Computed values

With RPBE, we obtain for the (001) surface of Ti6InBi (Amm2) an adsorption energy of O by RPBE of -3.25 eV, an adsorption energy of CO by RPBE of -2.92 eV and an adsorption energy of O less that of CO by RPBE of -0.34 eV. Calculations on the (101) surface of L10 PtFe (P4/mmm) with RPBE yield an adsorption energy of O by RPBE of 0.15 eV.